DFT results

Mg diffusion along the coincidence interface of Cu(111) with Ti(0001), matched at 4:3 surface cells, rotated by 30°, Ti strained by -0.6% and -0.6% by RPBE (remark: the same calculation in r2SCAN missed its lab check; an idealized interface) → E_m of the substitutional Mg–Cu vacancy pair along [-101] 0.85 eV, E_m of the substitutional Mg–Cu vacancy pair along [1-21] 0.85 eV
Mg diffusion along the Σ17 (410)[001] symmetric tilt grain boundary in fcc Cu by r2SCAN (remark: this method missed its lab check) → E_m of the substitutional Mg–Cu vacancy pair along [001] 1.27 eV, E_m of the substitutional Mg–Cu vacancy pair along [1-40] 1.79 eV